Computed values

r2SCAN+rVV10 gives one NO molecule in amorphous SiOCN with 11% H (modelled as Si40O40N18C10H14) (at one cell's lowest site, centred 2.69 Å from the nearest atom of the undisturbed glass, closest contact N to H 2.44 Å, at rest) (remark: the glass is a bond-switching model; the search can miss sites where the gas takes an electron or reacts) a highest harmonic frequency from the guest-only partial Hessian of 1980 cm⁻¹, a harmonic wavenumber ν̃ of the 2nd highest guest mode in a rigid glass matrix of 140 cm⁻¹, a 3rd highest harmonic normal-mode frequency of the gas species with the glass network fixed of 90 cm⁻¹, a rigid-host harmonic frequency ω of guest mode 4 (in descending order of frequency) of 80 cm⁻¹ and a rigid-host harmonic frequency ω of guest mode 5 (in descending order of frequency) of 50 cm⁻¹.